DFT results

## Bi on Cu sites at the Σ9 (221)[1-10] STGB in fcc Cu, 1 Bi per 0.39 nm² of GB, tension ⊥ GB, 0 K, fixed lateral cell, 80-site bicrystal, min. lateral size 5.1 Å, GB–GB distance 12 Å, ε = 0 at the clean bicrystal's length
r2SCAN meta-GGA results
d(Cu–Cu) of the most-stretched pair at ε = 0%: 2.57 Å
largest void radius at 0% strain (measured to the nearest nucleus): 2.0 Å